* SrAg5Te4 [Immm, No. 71]: r²SCAN+rVV10 Fermi-level density of states 0.47 per eV per atom
* Ni3Ga2Al [P-3m1, No. 164]: r2SCAN Fermi-level density of states 0.41 per eV per atom